compound; system; functional; mean distance to the nearest neighbour [Å]; distance between the film's outermost nuclei [Å]; shortest distance between two atoms [Å]
CuPt-type In0.5Ga0.5As (11-20) surface; 4.2 Å film; PBE; 2.486; 2.825; 2.429